Calculated properties

SnK₄Se₄ (No. 62) was studied in hybrid DFT (HSE06), where its computed lowest direct bandgap equals 2.67 eV.
Within HSE06, as a correction to r²SCAN, the (10-2) surface plane of Mo₂Mg₄O₉ (No. 15) is found to have a HSE06 electron affinity of 3.78 eV and a HSE06 ionization potential of the most stable surface of 5.62 eV.